Calculated properties

- CuP10 in P-1: r2SCAN+rVV10 first-neighbor distance r(P–P) 2.16 Å, closest Cu–P contact distance 2.23 Å
- La3Si3Cl2(51-2) in C2/m, outermost layer Cl (out of SiCl), subsurface Si (out of SiCl) and La2Si2Cl: r2SCAN+rVV10 half the trace of the surface stress tensor (tensile positive) 0.8 N/m